## Al₆NP₄As (#156)
PBEsol results
Voigt–Reuss–Hill shear modulus: 37.23 GPa
Young's modulus (Voigt–Reuss–Hill average): 98.20 GPa
second-order elastic constant C11: 134.4 GPa
second-order elastic constant C12: 75.34 GPa
second-order elastic constant C13: 51.76 GPa